hexagonal CrSi₂ / hybrid DFT (HSE06) / calculated smallest direct gap: 1.593 eV; vs experiment: smallest direct gap = 0.67 eV (optical absorption)
hcp Y (101̄0) surface, 18.7 Å thin film / DFT-PBEsol / surface energy: 1.05 J/m2
HfTi2N3 [I4/mmm] / DFT-PBE (remark: doubtful: it includes the strain energy of another functional's geometry) / formation energy: -1.72 eV/atom
tetragonal C1 N1 Ti4 (100) surface [I4̄m2], 4.2 Å thin film / DFT-PBEsol / mean distance to the nearest neighbour: 2.057 Å / distance between the film's outermost nuclei: 2.394 Å / shortest distance between two atoms: 2.030 Å